Computed values

At the r2SCAN level, AuO8P2Ru (space group P-1) shows a ⟨V_Bader⟩(Au) of 22.0 Å^3, a ⟨V_Bader⟩(Ru) of 10.4 Å^3, a ⟨V_Bader⟩(P) of 2.9 Å^3 and a ⟨V_Bader⟩(O) of 14.1 Å^3. According to r2SCAN, AsAuO4Pb (space group P2/c) has a ⟨V_Bader⟩(Pb) of 24.0 Å^3, a ⟨V_Bader⟩(Au) of 29.3 Å^3, a ⟨V_Bader⟩(As) of 7.6 Å^3 and a ⟨V_Bader⟩(O) of 14.7 Å^3. At the r2SCAN level, Al2GeSe4 (space group Cccm) shows a ⟨V_Bader⟩(Al) of 6.0 Å^3, a ⟨V_Bader⟩(Ge) of 20.9 Å^3 and a ⟨V_Bader⟩(Se) of 33.6 Å^3. At the r2SCAN level, alpha-quartz-type boron arsenate shows a ⟨V_Bader⟩(B) of 1.1 Å^3, a ⟨V_Bader⟩(As) of 7.1 Å^3 and a ⟨V_Bader⟩(O) of 13.5 Å^3. At the r2SCAN level, Cu2SrZn5 (space group Immm) shows a ⟨V_Bader⟩(Sr) of 18.9 Å^3, a ⟨V_Bader⟩(Cu) of 16.6 Å^3 and a ⟨V_Bader⟩(Zn) of 17.2 Å^3. According to r2SCAN, Sr2Zn3AlGe4 (space group P-4m2) has a ⟨V_Bader⟩(Sr) of 19.1 Å^3, a ⟨V_Bader⟩(Zn) of 16.8 Å^3, a ⟨V_Bader⟩(Al) of 11.4 Å^3 and a ⟨V_Bader⟩(Ge) of 26.5 Å^3. According to r2SCAN, CuOP2Y2 (space group C2/m) has a ⟨V_Bader⟩(Y) of 13.9 Å^3, a ⟨V_Bader⟩(Cu) of 13.6 Å^3, a ⟨V_Bader⟩(P) of 24.7 Å^3 and a ⟨V_Bader⟩(O) of 13.7 Å^3. At the r2SCAN level, MgNiY3 (space group P21/m) shows a ⟨V_Bader⟩(Y) of 24.8 Å^3, a ⟨V_Bader⟩(Mg) of 34.1 Å^3 and a ⟨V_Bader⟩(Ni) of 25.5 Å^3. According to r2SCAN, Ge5Ho2Rh3 (space group Ibam) has a ⟨V_Bader⟩(Ho) of 16.2 Å^3, a ⟨V_Bader⟩(Rh) of 19.3 Å^3 and a ⟨V_Bader⟩(Ge) of 17.0 Å^3. According to r2SCAN, ZnGaAlS4 (space group I-4) has a ⟨V_Bader⟩(Zn) of 13.2 Å^3, a ⟨V_Bader⟩(Ga) of 12.3 Å^3, a ⟨V_Bader⟩(Al) of 5.3 Å^3 and a ⟨V_Bader⟩(S) of 28.9 Å^3. At the r2SCAN+rVV10 level, InLa2Te (space group Pmmm) shows a ⟨V_Bader⟩(La) of 26.1 Å^3, a ⟨V_Bader⟩(In) of 42.6 Å^3 and a ⟨V_Bader⟩(Te) of 42.7 Å^3. According to r2SCAN, Bi4O5Br2 (space group P21) has a ⟨V_Bader⟩(Bi) of 20.6 Å^3, a ⟨V_Bader⟩(O) of 13.6 Å^3 and a ⟨V_Bader⟩(Br) of 37.4 Å^3. According to r2SCAN, Zr5Si3B (space group P63/mcm) has a ⟨V_Bader⟩(Zr) of 14.6 Å^3, a ⟨V_Bader⟩(Si) of 23.6 Å^3 and a ⟨V_Bader⟩(B) of 14.3 Å^3. According to r2SCAN, GaO8PaV2 (space group Cmmm) has a ⟨V_Bader⟩(Ga) of 7.0 Å^3, a ⟨V_Bader⟩(Pa) of 15.1 Å^3, a ⟨V_Bader⟩(V) of 7.2 Å^3 and a ⟨V_Bader⟩(O) of 12.2 Å^3. According to r2SCAN, Au2PdY (space group Fmmm) has a ⟨V_Bader⟩(Y) of 13.5 Å^3, a ⟨V_Bader⟩(Pd) of 19.0 Å^3 and a ⟨V_Bader⟩(Au) of 21.3 Å^3. At the r2SCAN+rVV10 level, Cs6TlTe4 (space group P63mc) shows a ⟨V_Bader⟩(Cs) of 40.4 Å^3, a ⟨V_Bader⟩(Tl) of 32.0 Å^3 and a ⟨V_Bader⟩(Te) of 58.1 Å^3.